Calculated properties

hybrid DFT (HSE06) run on tetragonal Mg4ZnS5 (I-4m2, No. 119) finished: electron effective mass = 0.25 m_e
DFT-PBEsol run on Na2AgPO4 (I-42m) finished: electron effective mass = 0.46 m_e
DFT (LDA) run on trigonal Sn3SSe5 (P3m1, No. 156) finished: electron effective mass = 0.31 m_e
optB88-vdW run on trigonal CsLiGeF6 (P312, No. 149) finished: electron effective mass = 0.75 m_e
DFT-PBEsol run on MgZn3Se4 (Amm2) finished: electron effective mass = 0.13 m_e
GLLB-SC run on cubic Ba3CaSe4 (Pm-3m, No. 221) finished: electron effective mass = 0.43 m_e
DFT (r2SCAN) run on tetragonal GaAl2BN4 (I-42m, No. 121) finished: electron effective mass = 0.39 m_e
LMBJ run on tetragonal B2NP (I-42d, No. 122) finished: electron effective mass = 0.41 m_e
DFT-PBEsol run on rhombohedral Pb3ZnS3Te (R3m, No. 160) finished: electron effective mass = 0.40 m_e
AM05 run on tetragonal Na2TlNbO4 (I-42m, No. 121) finished: electron effective mass = 0.65 m_e
HSE06+D3(BJ) run on trigonal ZrSn2S2Se4 (P3m1, No. 156) finished: electron effective mass = 0.52 m_e
DFT-PBEsol run on trigonal PbSiTeO6 (P312, No. 149) finished: electron effective mass = 0.45 m_e
MS-PBEl run on trigonal BaBiSbO6 (P312, No. 149) finished: electron effective mass = 0.53 m_e
AM05 run on rhombohedral Cd4ZnSeTe4 (R3m, No. 160) finished: electron effective mass = 0.06 m_e
PBEsol+D3 run on tetragonal AgInGeS4 (I-4, No. 82) finished: electron effective mass = 0.23 m_e
r2SCAN+D3(BJ) run on triclinic Bi3SbS4Br4 (P1, No. 1) finished: electron effective mass = 0.32 m_e